tetragonal Ti₂Pt₂GaSb (titanium platinum gallium antimonide) (I4̄2d, tetragonal)
functional: WC
remark: doubtful: it includes the strain energy of another functional's geometry
ΔE_f: -0.8 eV atom⁻¹

tetragonal intermetallic YPdBi₂ (101) (P4/nmm, tetragonal), slab thickness = 8.2 Å
functional: r2SCAN
electronic density of states near the Fermi level (within about 0.2 eV): 0.612 states/eV per atom